Calculated properties

## intermediate in the gas-phase formation of HfHF<sub>3</sub> and SiHCl<sub>2</sub>F from HfF<sub>4</sub> and SiH<sub>2</sub>Cl<sub>2</sub> via ligand exchange, 2S+1 = 1, both reactant-side and product-side bonds present
ωB97X-D3(BJ) results
r(Hf–F) of the scissile bond: 2.32 angstrom
MBO of the Hf–F bond that breaks in the reaction: 0.24
r(Si–H) of the scissile bond: 1.69 angstrom
MBO of the Si–H bond that breaks in the reaction: 0.51
Hf-H internuclear distance for the bond formed in going from reactants to products: 1.99 angstrom
Hf-H Mayer bond order (bond formed by the reaction): 0.42

## gaseous HfF(NMe2)3⁻, doublet, anion of: tris(dimethylamido)fluorohafnium
ωB97X-D3(BJ) results
remark: the ion is at best metastable
Hf–F distance: 2.010 angstrom
center-to-ligand d<sub>min</sub>(Hf–N): 2.097 angstrom
longest center-to-ligand Hf–N distance: 2.134 angstrom
smallest F–Hf–N bond angle: 93 °
largest ∠F–Hf–N: 168 °
smallest N–Hf–N bond angle: 93 °